| crystal | symmetry | case | method | remark | result |
|---|---|---|---|---|---|
| trigonal Hf2Se3Te | P-3m1 | N_Se defect (site 1 of 3), x_N = 16.7% | optB88-vdW | - | density of states N(E) averaged over approximately EF ± 0.4 eV 0.383 states/eV per atom |
| ThCr2Si2-type Pd2LaAs2 | - | Au_Pd defect, 1/10 substitution | PBEsol | - | density of states N(E) averaged over approximately EF ± 0.4 eV 0.354 states/eV per atom |
| Mn2NF | R-3m | O substituting for F, 1 in 7 | PBE | not the ground state | density of states N(E) averaged over approximately EF ± 0.4 eV 0.523 states/eV per atom; degree of spin polarisation around EF -3.82 %; M_tot per cell 42.38 μB; largest local spin magnetic moment μ_spin 3.602 μB |
| orthorhombic Ir2LaAs2 | Cmme | Ga_As defect (5-fold site), 1/12 substitution | PBE | - | density of states N(E) averaged over approximately EF ± 0.4 eV 0.516 states/eV per atom |
| tetragonal AlCuPt2 | P4/mmm | neutral V_Pt defect, 32-atom supercell | r2SCAN | - | density of states N(E) averaged over approximately EF ± 0.4 eV 0.234 states/eV per atom |
| ThGeSe | I4/mmm | neutral Th vacancy, 30-atom cell | PBEsol | doubtful | density of states N(E) averaged over approximately EF ± 0.4 eV 0.373 states/eV per atom |
| CuPt-type AgPt | - | Li_Ag defect, x_Li = 12.5% | r2SCAN | - | density of states N(E) averaged over approximately EF ± 0.4 eV 0.398 states/eV per atom |
| orthorhombic Ti4Si3Ge | Fmmm | neutral V_Si defect (next to 4 Si and 8 Ti), 32-atom supercell | LAK | - | density of states N(E) averaged over approximately EF ± 0.4 eV 0.626 states/eV per atom |